Simulation summary

random bcc W0.5Ta0.5 alloy
functional: r2SCAN
average Bader charge on Ta: 0.44 e
average Bader charge on W: -0.44 e

Ta,N-codoped t-Hf0.5Zr0.5O2 (P42/nmc) with 3.12% Ta on the cation sublattice and 1.56% N on the anion sublattice, fully relaxed, single Zr16Hf15TaO63N SQS
functional: r²SCAN+rVV10
Bader charge of Ta (average): 2.89 e
Bader charge of Hf (average): 2.74 e
Bader charge of Zr (average): 2.70 e
Bader charge of O (average): -1.36 e
Bader charge of N (average): -1.63 e

Ta,N-codoped t-ZrO2 (P42/nmc) with 12.5% Ta on the cation sublattice and 6.25% N on the anion sublattice, fully relaxed, single Zr28Ta4O60N4 SQS
functional: r²SCAN+rVV10
Bader charge of Ta (average): 2.89 e
Bader charge of Zr (average): 2.69 e
Bader charge of O (average): -1.34 e
Bader charge of N (average): -1.63 e